diamond cubic Si (space group Fd$\bar{3}$m, #227), complex of substitutional tin and an interstitial hydrogen atom, charge +1, Cs symmetry, atom: the defect's H, with 1 Si and 1 Sn as neighbours | r2SCAN meta-GGA | Einstein frequency along the stiffest axis (all other atoms fixed): 2141 cm⁻¹ | single-atom vibrational frequency along the axis of intermediate stiffness with all other atoms frozen: 603 cm⁻¹ | Einstein wavenumber along the softest principal axis (all other atoms fixed): 267 cm⁻¹
4H-SiC, complex of a fluorine atom occupying a carbon lattice site and a nitrogen atom occupying a carbon lattice site, 4H polytype, charge 0, C1 symmetry, atom: the defect's N, with 3 Si as neighbours | r2SCAN meta-GGA | Einstein frequency along the stiffest axis (all other atoms fixed): 813 cm⁻¹ | single-atom vibrational frequency along the axis of intermediate stiffness with all other atoms frozen: 716 cm⁻¹ | Einstein wavenumber along the softest principal axis (all other atoms fixed): 506 cm⁻¹
alpha-Al2O3 (space group R-3c), Si on Al's site, charge -1, C3 symmetry, atom: the defect's Si, with 3 O as neighbours | HSE06 at r2SCAN's lattice | Einstein frequency along the stiffest axis (all other atoms fixed): 566 cm⁻¹
α-quartz SiO2 (space group P3221), P on Si's site next to Sn on Si's site, charge +1, C1 symmetry, atom: the defect's P, with 4 O as neighbours | RPBE at r2SCAN's lattice | Einstein frequency along the stiffest axis (all other atoms fixed): 746 cm⁻¹
β-Si$_{3}$N$_{4}$, complex of a phosphorus atom occupying a silicon lattice site and an interstitial hydrogen atom, charge -2, C1 symmetry, atom: the defect's H, with 1 N as neighbours | r2SCAN meta-GGA | Einstein frequency along the stiffest axis (all other atoms fixed): 3216 cm⁻¹ | single-atom vibrational frequency along the axis of intermediate stiffness with all other atoms frozen: 1124 cm⁻¹ | Einstein wavenumber along the softest principal axis (all other atoms fixed): 656 cm⁻¹
monoclinic HfO2 (space group P21/c), C on O's site next to C on O's site, charge +2, at a 3-fold site of O, C1 symmetry, atom: one of the defect's two C, with 1 C and 3 Hf as neighbours | r2SCAN meta-GGA | Einstein frequency along the stiffest axis (all other atoms fixed): 1368 cm⁻¹ | single-atom vibrational frequency along the axis of intermediate stiffness with all other atoms frozen: 487 cm⁻¹ | Einstein wavenumber along the softest principal axis (all other atoms fixed): 350 cm⁻¹